Cl-doped amorphous In-Zn-O (one Cl_O, In:Zn = 1:1), charge -1, as a chloride ion, with two electrons trapped near it, with Cl bonded to In at 2.53 Å, Zn at 2.54 Å, In at 2.76 Å by r2SCAN (remark: a learned potential made the glass; in a larger cell the conduction band may take its electrons) -> harmonic frequency of the defect's highest localized mode with the host clamped 261 cm-1, Bader charge q_Bader of that Cl -0.66 e
low-density amorphous InGaZnO4 (5.24 g/cm³), Zn atom (bonded to 4 O; 3.57 Å from the defect) at an O vacancy holding one H (charge +1; as H on metal; the missing O was bonded to 2 Ga and 1 Zn; nearest metals Ga at 1.9 Å, Zn at 2.7 Å, Ga at 3.1 Å, Zn at 3.2 Å and Ga at 3.3 Å) by LAK on r²SCAN geometries (remark: such values missed their lab check; a learned potential made the glass) -> electric quadrupole interaction constant C_Q(⁶⁷Zn) 23.8 MHz
polar orthorhombic (Pca21) Hf0.5Zr0.5O2 with In on 12.5% of the cation sites and Nb on 12.5% of the cation sites, stress-free, one quasi-random Hf12Zr12In4Nb4O64 cell by r²SCAN+rVV10 -> average Bader charge of In 2.03 e, average Bader charge of Hf 2.73 e, average Bader charge of Zr 2.69 e, average Bader charge of Nb 2.88 e, average Bader charge of O -1.32 e
H2SO4-mediated Si–O bond hydrolysis in SiF3–OSiH3 (SiO2 cluster model) in water, 3 further explicit waters, etchant at 1 mol/L, its parts already together, associative path by ωB97M-V/SMD//B3LYP-D4 (remark: this method missed its lab check) -> relative electronic energy of intermediate 3 (adduct, separated reactants as zero) -24.3 kJ/mol, electronic energy change from the isolated reactants to the product complex -27.5 kJ/mol
Au3K2 [Immm], r2SCAN structure, axes a < b < c by r²SCAN + SOC + Boltzmann transport with a constant mean free path (remark: the same calculation in r2SCAN missed its lab check; so anisotropic that a polycrystal's value can lie far from the mean) -> apparent carrier density 1/(e·abs(⟨RH⟩)) at 295 K 1.84 ×10²² cm⁻³, μH(295 K) per nm of mean free path 1.23 cm²/(V s)
gaseous GaMe2I, name: iododimethylgallium by PBE0-D3(BJ)//ωB97X-D3(BJ) (remark: not checked against measurements) -> adiabatic ionization potential 8.70 eV, AEA 0.66 eV
a-In–Ga–Zn–O with cation ratio In:Ga:Zn = 5:1:3, O atom (bonded to 2 In and 2 Zn; 3.85 Å from the defect) at interstitial H (charge -1; as a hydroxyl; nearest metals Ga at 2.4 Å, In at 2.4 Å, In at 2.7 Å, Ga at 2.9 Å and In at 2.9 Å) by r2SCAN (remark: not checked against measurements; a learned potential made the glass; the structure isn't a minimum in HSE06; metals trap two of the electrons, and in HSE06 such forms are almost never as stable as charge +1; includes a lasting rearrangement of the glass; without the cell's charged background, about 0.2 eV higher per unit of positive charge; with the core hole its sign may differ) -> O 1s binding energy shift without final-state effects, relative to the O average in the defect-free film -0.35 eV, ΔEB(O 1s, initial state) with respect to the same site in the defect-free cell -0.17 eV
reaction Cu(dmap)2* → Cu(CH3N(CH3)CH2C(CH3)O)(dmap)* + H* on Al-terminated θ-CuAl2(001) precovered with 3.8 CH3 per nm², 1.83 nm² cell, dmap: 1-dimethylamino-2-propoxide by harmonic transition-state theory on r²SCAN+rVV10//rev-vdW-DF2 (remark: the same calculation in rev-vdW-DF2 missed its lab check on clean surfaces' barriers; the barrier may be too high, as the path starts above the reactants' lowest state; the surface itself rearranges; the layer rearranges into a higher form than its reference, and a lower one may exist; the search may have missed a lower arrangement of the layer; may be too fast, as any rise to the separated fragments isn't counted) -> log₁₀ of the reaction probability per gas-surface collision at 300 °C, without blocking by the layer 0.0
C2/m β-Ga2O3 with 8.33% W-for-Ga substitution (3.2×10²¹ dopants per cm³), periodic array of neutral dopants, site beside 6 O, at the undoped r2SCAN lattice, site symmetry m by r2SCAN (remark: not checked against measurements; dopant states pin the Fermi level, so the carrier count is an estimate) -> SOC correction to EF − EC in a rigid-band model of the pristine host at equal electron density 0.000 eV
a-MoO3 with 4.1 OH/nm² (Mo native oxide model), reaction Ru(EtCp)(NC4H4) → RuC11H13N(H)* (in which the surface's O-H bond parts, with what it took from the surface in brackets; Ru(EtCp)(NC4H4) = (ethylcyclopentadienyl)(pyrrolyl)ruthenium), 1.46 nm² cell, gas at 10 Pa by transition-state theory on HSE06-D3(BJ)//r²SCAN+rVV10 (remark: r2SCAN+rVV10 missed its lab check on sticking probabilities; a higher saddle may lie on the way; its electronic state is in doubt; no saddle was found; one patch of a glass that a learned potential made; the product can fall back, so it assumes a further step that takes 1 s) -> common logarithm of the net per-site reaction rate in s⁻¹ at 150 °C, competition from other reactions ignored 4.0, common logarithm of the net per-site reaction rate in s⁻¹ at 250 °C, competition from other reactions ignored 0.8, common logarithm of the net per-site reaction rate in s⁻¹ at 350 °C, competition from other reactions ignored -1.7, common logarithm of the net per-site reaction rate in s⁻¹ at 450 °C, competition from other reactions ignored -3.5
clean (001) surface of C54-type TiSi2, reaction [C4H9S]* + Hf(NMe2)4 → NMe2* + [C4H9S]Hf(NMe2)3 (Hf(NMe2)4 = tetrakis(dimethylamido)hafnium) at a full inhibitor layer of butanethiol (bound by BuSH → C4H9S* + H*; 5.1 per nm²), less one molecule per cell,, 1.57 nm² cell by r²SCAN+rVV10 (remark: not checked against measurements; from a constrained structure, not a true saddle; the slab has a lower form; the true top may be higher) -> ETS − E(separated reactants) 1.34 eV, transition-state energy relative to the adsorbed state 2.03 eV
α-quartz SiO2 [P3221], S on O's site next to a vacancy of Si, charge +2, atom: O with 3 Si at 1.77 to 1.82 Å, 1.8 Å from the defect by HSE06 ΔSCF on r²SCAN geometries (remark: such values missed their lab check; an unsure alignment) -> O 1s core-level shift relative to the perfect crystal 3.51 eV
a-InZnO (In:Zn = 1:5), O atom (bonded to 5 Zn at 1.90 to 2.29 Å), defect-free, quenched sample 2 by r²SCAN with semicore states (remark: such values missed their lab check; a learned potential made the glass) -> ¹⁷O quadrupolar coupling constant C_Q 1.31 MHz
Mo3Si [Pm-3n], Si on Mo's site paired with one Mo vacancy by RPBE + transition-state theory with r²SCAN vibrations (remark: the same calculation in r2SCAN missed its lab check on diffusion in compounds) -> log10 Dd (Dd in cm²/s, diffusivity of the defect itself, T = 300 °C) -16.1
gas-phase reaction As(tBu)Cl2 → AsCl2 + tBu by PBE0-D3(BJ) -> d(As-C) to the leaving ligand in the reactant 1.994 Å, total Wiberg-Mayer bond order to the leaving ligand 0.89, relaxed force constant of the breaking bond 196 N/m, q_Bader(LG), reactant (LG = leaving group) -0.15 e, ΔE_elec for dissociation into unrelaxed fragments 268 kJ/mol
Hf0.5Zr0.5O2 in the polar orthorhombic phase (space group Pca2_1, No. 29) with uncompensated V_O on 3.12% of O sites, stress-free, one quasi-random Hf16Zr16O62 cell, lowest unconstrained path found for polarization reversal in 32 formula units by HSE06 on r²SCAN+rVV10 geometries (remark: not checked against measurements; a path that begins at a vacancy wasn't tried) -> polarization switching barrier 63.8 meV per formula unit
a single Cu adatom on Si(111), with one F on each top Si atom by r²SCAN+rVV10 (remark: this method missed its lab check on barriers; the adatom is metastable, as it's lower once it enters or rearranges the surface; may depend on the cell and k-mesh; an idealized termination) -> hopping barrier along the easiest diffusion direction 0.024 eV
In-terminated InP(001) capped with HfO2, O atom (bonded to 4 Hf at 2.08 to 2.24 Å; 4.0 Å into the amorphous HfO2 from the interface) in a stack by r²SCAN ΔSCF on HSE06 geometries (remark: atoms' shifts narrowly missed their lab check; one small model of the interface) -> O 1s chemical shift from the average binding energy in the bulk-like region of the amorphous HfO2 0.36 eV
Hf [P63/mmc], vacancy-assisted Cu migration, on Hf's site, paired with a vacancy of Hf by r2SCAN -> magnetic moment of Cu in the lowest-energy state 0.01 μ_B, defect relaxation volume in the ground state -18.5 Å^3, closest Cu-Hf contact in the lowest-energy structure 3.00 Å
oxygen vacancy near the a-Hf0.5Zr0.5O2/a-SiO2 interface, 0.3 Å into the amorphous Hf0.5Zr0.5O2 from interface 1, at a site bonded to 1 Si + 1 Zr by HISS (remark: one site in one model; a lower structure may be missing; the same calculation in HSE06 missed its lab check) -> effective Hubbard correlation energy U of the defect at charge +1 -1.59 eV
Al3Ni [Pnma], (100) top surface, current along [001], single crystal with fully diffuse surfaces by r²SCAN + a Boltzmann size-effect model (remark: not checked against measurements; its bulk resistivity comes from a calculation that missed its lab check) -> line resistivity at 295 K (5 nm CD, aspect ratio 1) 40.6 μΩ cm, line resistivity at 295 K (10 nm CD, aspect ratio 1) 28.1 μΩ cm, line resistivity at 295 K (20 nm CD, aspect ratio 1) 21.5 μΩ cm
a-InZnO (In:Zn = 1:3), Zn atom (bonded to 5 O; 2.87 Å from the defect) at interstitial H (charge +1; as a hydroxyl; nearest metals Zn at 2.2 Å, Zn at 2.3 Å, In at 2.7 Å, In at 2.8 Å and Zn at 2.9 Å) by r2SCAN (remark: not checked against measurements; a learned potential made the glass; without the cell's charged background, about 0.2 eV higher per unit of positive charge; with the core hole its sign may differ) -> Zn 1s binding energy shift without final-state effects, relative to the Zn average in the defect-free film -0.22 eV, ΔEB(Zn 1s, initial state) with respect to the same site in the defect-free cell 0.08 eV
Al8Mo3 [C2/m], stoichiometric crystal, cell with β = 101° by RPBE + transition-state theory with r²SCAN vibrations (remark: the same calculation in r2SCAN missed its lab check on diffusion in compounds; a lower path may exist) -> Ea of the net-transport (non-tracer) diffusivity of Mo along b at 300 °C 4.08 eV, log10 D_Mo (cm²/s) at 100 °C, ∥ b, net transport, not tracer -56.4, log10 D_Mo (cm²/s) at 300 °C, ∥ b, net transport, not tracer -37.2, log10 D_Mo (cm²/s) at 400 °C, ∥ b, net transport, not tracer -31.9
CH3CH2CH2C(ads) → CH3CH2CHC(ads) + H(ads) on Si-terminated CoSi2(111) by RPBE//rev-vdW-DF2 (remark: not checked against measurements) -> reaction energy at infinite separation of the adsorbed species -0.06 eV